Computed values

Formula  Space group  Functional  Remark  E_form [eV atom⁻¹]
Tl₂Te₅  No. 36  r²SCAN+rVV10  -  -0.08
TiWRu₂Si₄  No. 10  r2SCAN  -  -0.42
InNiSb  No. 216  WC  -  -0.19
Sr₂PtPd₃Ga₄  No. 115  mBEEF  doubtful: it includes the strain energy of another functional's geometry  -0.87